DFT results

LaScAs2 (No. 123) by PET-OMAD-S (machine-learned potential) => cell volume per atom 25 Å^3/atom
SrPbW2O8 (I-4) by DFT (LDA) => cell volume per atom 14 Å^3/atom